Calculated properties

Formula & Symmetry & System & Functional & Remark & Result \\
\hline
the reaction H2O2* → 2 OH* on Rh(111) precovered with 1.3 hfac per nm² & - & 1.57 nm² cell, hfac: hexafluoroacetylacetonate & rev-vdW-DF2 & not checked against measurements; an adsorbed state may be short-lived & ΔE$_r$ (each adsorbed species calculated separately) -2.78 eV \\
SiCl$_2$I* → SiClI* + Cl* on Co/Si-terminated CoSi$_2$(110) & - & - & optB88-vdW//rev-vdW-DF2 & the same calculation in rev-vdW-DF2 missed its lab check & forward barrier E$_a$,fwd, referenced to the adsorbed reactant 0.39 eV \\
4H-SiC & - & Hg substituting for Si (HgSi), 4H polytype, charge 0, spin 1, on the hexagonal site of Si, about Cs symmetry, nucleus: Si with 4 C at 1.84 to 1.88 Å, 1.84 Å from the atom with the most spin & r2SCAN on HSE06 geometries & - & local spin population from Voronoi analysis -0.001 electrons \\
freestanding (011)-oriented Hf$_{0.5}$Zr$_{0.5}$O$_2$ thin film 8 cation layers thick, cut from the ferroelectric orthorhombic Pca2_1 phase & - & polar axis c, Hf and Zr in alternate planes, with 1 × (O replaced by N on the positive face and O replaced by F on the negative face) per 37 Å² cell & HSE06 on r2SCAN+rVV10 geometries & not checked against measurements; the bare film is only metastable & energy change from the bare film (per pair of charges put on the faces, taking up HF and NH3 and giving off H2O, negative if favorable) 0.027 eV; shift in bulk-based ionization potential from the bare-slab value (averaged over both surfaces) 0.22 eV \\
reaction Si2H6* + Cl* → SiH3SiH2* + HCl* on Ni-terminated δ-Ni2Si(100) (axes b < a < c) precovered with 5.7 Cl per nm² & - & 1.05 nm² cell & harmonic transition-state theory on r2SCAN+rVV10//rev-vdW-DF2 & the same calculation in rev-vdW-DF2 missed its lab check on clean surfaces' barriers; the layer rearranges into a higher form than its reference, and a lower one may exist; it may split as it lands & log10 of the forward rate constant in site⁻¹ s⁻¹ at 200 °C and unit coverages -4.4; log10 of the forward rate constant in site⁻¹ s⁻¹ at 300 °C and unit coverages -1.3; log10 of the forward rate constant in site⁻¹ s⁻¹ at 400 °C and unit coverages 0.9 \\
solid Mn(C5H4I)(CO)3 (C5H4I has SMILES Ic1cc[cH-]c1) & - & molecular crystal, space group P212121, 4 formula units per primitive cell & PBE0-D4//rev-vdW-DF2 & the same calculation in rev-vdW-DF2 missed its lab check on differences between like compounds & magnitude of the static lattice energy (vibrations neglected) 89.4 kJ mol⁻¹; subl. enthalpy (298 K) 84.3 kJ mol⁻¹; D4 dispersion contribution to the static sublimation energy 90.4 kJ mol⁻¹ \\
luzonite Ga3AlAs4 & P-43m & K on Ga's site, an ordered alloy & r2SCAN with HSE06 band edges & - & most positive stable charge state 1 e; lowest charge state that is stable -2 e \\
the reaction Al(CH3)2* + CuI* → Al(CH3)2I* + Cu* on Al/Cu-terminated η2-CuAl(001) (axes b < c < a) & - & - & optB88-vdW//rev-vdW-DF2 & this method puts whole depositions too far uphill & ΔE$_r$ (each adsorbed species calculated separately) 0.19 eV \\
gas-phase dissociative ionization e⁻ + CrO2(OH)(OtBu) → CrO2(OH) + OtBu⁺ (rearranged) + 2 e⁻ & - & - & B2GP-PLYP-D3(BJ)//ωB97X-D3(BJ) & not checked against measurements; the double hybrid and the other functionals disagree; spin-contaminated & thermodynamic energy threshold E$_{thr}$ at 0 K 11.95 eV \\
bilayer of GaSe-type Ga2SeTe (Te-Ga-Ga-Se from the bottom) on GaSe-type Ga2SeTe (Se-Ga-Ga-Te from the bottom) sliding from AbbA BaaB to AbbA CbbC stacking & - & sites lettered from the bottom, anions in capitals & optB86b-vdW & not checked against measurements & in-plane lattice parameter a constrained to the monolayer value 3.935 Å \\
clean (001) surface of germanium with 2×1 periodicity & - & reaction SnH4(g) → SnH3* + H* (dissociative adsorption; SnH3 goes to the Ge atom and H to the Sn atom) at neighbouring atoms of two dimers in one row (bare Ge and bare Sn), 2.56 nm² cell & r2SCAN+rVV10 & not checked against measurements & adsorption energy of the reactant before it reacts (negative values mean binding) -0.52 eV; reaction energy relative to the separated reactants -0.03 eV; best-site reaction energy, separated reactants to product (best of the sites found) -1.44 eV \\
ZnF$_2$ surface with (110) orientation & - & ligand transfer F* + SiCl2(CH3)2 → Cl* + SiFCl(CH3)2, which hands Cl to a top Zn atom (originally bonded to 5 F), 1.65 nm² cell & HSE06-D3(BJ)//r2SCAN+rVV10 & r2SCAN+rVV10 missed its lab check on barriers; a more strongly bound state lies off this path & max_(i<j) (E$_j$ − E$_i$) along the reaction path, including desorption 0.87 eV \\
alpha-cristobalite SiO$_2$ (101) surface carrying 4.9 × 10¹⁴ single silanols/cm² & - & band of the O-H stretch of OH bonded to Hf (one mode per cell) at the reacting site after the step Hf-O-H* + TiCl4 → Hf-O-TiCl3* + HCl (earlier: HfCl4 binds at O-H and loses Cl as HCl, then H2O replaces the grafted group's Cl with OH, releasing HCl (three times)), 1.6 nm² cell & rev-vdW-DF2 & not checked against measurements; the product may have lower forms & infrared band strength per cell for out-of-plane polarisation 30 km/mol \\
monoclinic ZrO$_2$ & - & Ge substituting for Zr next to Hf substituting for Zr (GeZr–HfZr), charge +1, spin 1/2, about C1 symmetry, nucleus: Ge with 6 O at 1.85 to 2.15 Å, part of the defect, 2.88 Å from the atom with the most spin & HSE06 & the isotropic part lacks core polarization & isotropic ⁷³Ge hyperfine constant -0.45 MHz; ⁷³Ge axial hyperfine parameter b (defined by A∥ = a + 2b) -0.10 MHz \\
zinc-blende ZnS & F-43m & In on Zn's site & r2SCAN with HSE06 band edges & a further charge may be stable; this method missed its lab check & most positive stable charge state 1 e; lowest charge state that is stable 0.00 e \\
Ar diffusion along the coincidence-site-lattice interface between Rh(111) and Al-terminated α-Al$_2$O$_3$(0001) & - & matched at 3:1 surface cells, rotated by 30°, Al2O3 strained by -2.2% and -2.2% & RPBE & the same calculation in r2SCAN missed its lab check; an idealized interface; the cell's two interfaces act on each other across the thin layer & activation energy for diffusion along [-101] (including any defect formation energy) 2.07 eV; activation energy for diffusion along [1-21] (including any defect formation energy) 2.07 eV; activation energy in the easiest direction minus the bulk value -0.47 eV; segregation-corrected activation energy difference, Q$_{gb}$ + E$_{seg}$ − Q$_{bulk}$ (easiest direction) -3.18 eV \\
cuprite (Cu$_2$O) & - & Mg substituting for Cu next to Mg substituting for Cu (MgCu–MgCu), charge +2, atom: Cu with 2 O at 2.05 to 2.08 Å and 4 Cu at 2.31 to 2.55 Å, part of the defect & r²SCAN & - & ground-state Bader charge of Cu 0.39 e; defect-induced change in the Bader charge on copper -0.16 e \\
bare InP (110) substrate & - & F atom (bonded to Mo; one of 6 alike) of intact adsorbed MoF6, coverage 0.68 per nm² & r2SCAN ΔSCF on r2SCAN+rVV10 geometries & not checked against measurements; less sure, as electrons probably drifted into a level that the hole pulls down & F 1s core-level shift (CLS) from the line of F bound to Mo in gas-phase MoF$_6$ -3.83 eV; final-state effect on the F 1s core-electron binding energy shift from F bonded to Mo in gaseous MoF$_6$ -2.43 eV \\
CoCl2(10-14) with one added CoCl2 unit & - & added Co atom (originally bonded to 4 Cl) carrying 2 Br (the surface has 2 Cl fewer), 1.49 nm² cell & r2SCAN+rVV10 & - & Bader charge on Co 1.00 e; total Bader charge on the ligands -1.00 e; displacement of the Co atom toward the vacuum 0.24 Å; shortest Co–surface bond length 2.31 Å; number of remaining Co–surface bonds 2 \\
initially bare Nb(110), after adsorbing 6.5 F per nm² & - & removal of one surface atom as NbF5(g), 0.92 nm² cell & rev-vdW-DF2//r2SCAN+rVV10 & not checked against measurements; an upper bound & removal energy of the most easily removed site found, with surface species providing any ligands 7.10 eV \\
sphalerite-type AlN with Li and Si occupying 12.5% and 25% of the cation sublattice, respectively & - & stress-free, one quasi-random Al30Si12Li6N48 cell & r²SCAN & not checked against measurements & a-axis length 4.329 Å \\
V_As–2H complex near the Al$_2$O$_3$/cation-terminated In$_{0.5}$Ga$_{0.5}$As(001) interface & - & 2.0 Å into the In0.5Ga0.5As from interface 1, the upper cation-terminated (001) face of In0.5Ga0.5As against Al2O3 & HSE06 & one site in one model; the passivant doesn't stay bonded at the defect; includes a wider rearrangement of the stack; its depth differs with its charge; not checked against measurements & total energy gain from adding 2 free H atoms, charge state +3 throughout 5.63 eV; total energy gain from adding 2 free H atoms, charge state +2 throughout 5.46 eV \\
one Cd atom on free-standing pristine monolayer GaSe & - & at the transition state for passing through & r2SCAN+rVV10 & - & atom–sheet distance, measured from the sheet's mid-plane 3.70 Å; electrons lost by Cd according to Bader charge analysis 0.67 e; Hirshfeld magnetic moment of Cd 0.00 μ_B; net spin moment 0.0 μ_B; nearest-neighbor Cd–Se distance 2.47 Å; sheet deformation energy 3.72 eV \\
amorphous oxide of In and Zn in the atomic ratio 1:5 & - & Zn atom (bonded to 4 O at 1.90 to 2.02 Å), defect-free, quenched sample 6 & r²SCAN & such values missed their lab check; a learned potential made the glass & C_Q (e²qQ/h) of ⁶⁷Zn 19.7 MHz; asymmetry parameter η of the electric field gradient tensor 0.59 \\